First-principles data

crystal & symmetry & functional & result \\
\hline
trigonal Ba$_{2}$Rh$_{4}$InSn & P-3m1, #164 & r2SCAN meta-GGA & E above hull 10 meV/atom \\
Cr5Rh6Zn & Immm & r2SCAN meta-GGA & E above hull 34 meV/atom \\
monoclinic AgIn$_{6}$Ga$_{2}$ & C2/m, #12 & r2SCAN meta-GGA & E above hull 83 meV/atom \\
trigonal Nb$_{3}$Mn$_{8}$Fe & P3m1, #156 & r2SCAN meta-GGA & E above hull 78 meV/atom \\
cubic In$_{3}$Sn & Fm-3m, #225 & r2SCAN meta-GGA & E above hull 89 meV/atom \\
Cr4Rh3Pt & Pmma & r2SCAN meta-GGA & E above hull 28 meV/atom \\
orthorhombic Sm$_{2}$ReC$_{2}$ & Pnma, #62 & r2SCAN meta-GGA & E above hull 0.0 meV/atom; formation energy with SOC -0.453 eV/atom \\
tetragonal V$_{4}$Mn$_{5}$Al & P4/mmm, #123 & r2SCAN meta-GGA & E above hull 26 meV/atom \\
Ca2LaPd & Cmcm & r2SCAN meta-GGA & E above hull 30 meV/atom; cohesive energy 3.45 eV/atom; density of states at the Fermi level 0.80 per eV per atom; unenhanced Sommerfeld coefficient γ 7.56 mJ/(mol K²) \\
tetragonal K$_{2}$CuZnF$_{6}$ & P4/mbm, #127 & r2SCAN+U & E above hull 1 meV/atom; D$_{calc}$ 4.02 g/cc \\
tetragonal Ti$_{3}$Mn$_{4}$Al & P4/mmm, #123 & r2SCAN meta-GGA & E above hull 51 meV/atom \\
antiperovskite Sm$_{3}$InN & - & r2SCAN meta-GGA & E above hull 0.0 meV/atom \\